At the DFT-HSE06 level, MnCaSiO5 (C2/c) shows a computed least direct gap of 3.42 eV.